Within r²SCAN+rVV10, HfCp2Me2 adsorbed on dried amorphous SiO2, with strained, exposed Si and 1.4 free OH per nm² (coverage 0.69 per nm², intact) (remark: this method missed its lab check; one small patch, and a learned potential made the glass; the surface is metastable, as it has a lower form; at best metastable, as a reacted form is lower in r2SCAN+rVV10) is found to have an E_ads (negative for stable adsorption) of -1.30 eV. Within vdW-DF2, SiMe3(NHSiMe3) adsorbed on bare cubic TaN(100), distorted (coverage 0.65 per nm², intact) (remark: the same calculation in r2SCAN+rVV10 missed its lab check; the thin slab distorts; the surface is metastable, as it has a lower form; at best metastable, as a reacted form is lower in r2SCAN+rVV10) is found to have an E_ads (negative for stable adsorption) of -0.62 eV. SiH₄ on β-Si₃N₄(0001) with 6.0 Cl and 6.0 NH per nm² (coverage 0.67 per nm², intact) was studied in r²SCAN+rVV10 (remark: not checked against measurements), where its E_ads (negative for stable adsorption) equals -0.14 eV. Within r²SCAN+rVV10, SiH2(NEt2)2 adsorbed on TiN(111), with a full layer of O in the places of the next N, and H on one O in three (coverage 0.62 per nm², intact) (remark: not checked against measurements; an idealized termination; at best metastable, as a reacted form is lower in r2SCAN+rVV10) is found to have an E_ads (negative for stable adsorption) of -1.13 eV. Within rev-vdW-DF2//r²SCAN+rVV10, CoCp(CO)2 adsorbed on hydroxylated monoclinic HfO2(-111), with 2.3 terminal OH, 2.3 bridging OH and 2.3 H2O per nm² (coverage 0.76 per nm², intact) (remark: not checked against measurements) is found to have an E_ads (negative for stable adsorption) of -0.63 eV. Within vdW-DF2, CH₃F on the 0.25 ML fcc-O (2×2) precovered Ir(111) surface (coverage 0.98 per nm², intact) (remark: not checked against measurements) is found to have an E_ads (negative for stable adsorption) of -0.33 eV. AlMe3 adsorbed on hydroxylated MgO(111), with 13.1 bridging OH per nm² (coverage 1.09 per nm², intact) was studied in HSE06-D3//r²SCAN+rVV10 (remark: not checked against measurements; counts from the monomer, though the vapour can be largely dimers), where its E_ads (negative for stable adsorption) equals -1.87 eV. HCOOH on Mo(110) with 8.0 preadsorbed Cl atoms per nm² (1.12 nm² cell) was studied in r²SCAN+rVV10//rev-vdW-DF2 (remark: the same calculation in rev-vdW-DF2 missed its lab check on clean surfaces), where its adsorption energy (negative values indicate binding) equals -0.73 eV and its change in adsorption energy relative to the clean surface (positive = weaker binding) equals 1.20 eV.